MgPd5Al6 in Cmmm, no. 65; DFT-r2SCAN; ΔH_f -0.73 eV/atom
Co14RhIr in P4/mmm, no. 123; DFT-r2SCAN; ΔH_f 0.01 eV/atom
Ta2V3Mo in R-3m, no. 166; DFT-r2SCAN; ΔH_f -0.18 eV/atom
CaPd6Sn6 in Immm, no. 71; DFT-r2SCAN; ΔH_f -0.54 eV/atom
Sc3CoGa2 in Pnma, no. 62; DFT-r2SCAN; ΔH_f -0.51 eV/atom
K4Zn3SnF12 in Im-3m, no. 229; DFT-r2SCAN; ΔH_f -2.73 eV/atom
LaAuGa3 in I4mm, no. 107; DFT-r2SCAN; ΔH_f -0.73 eV/atom
Cs2Cu(SeO3)2 in C2/m, no. 12; DFT-r2SCAN; ΔH_f -1.21 eV/atom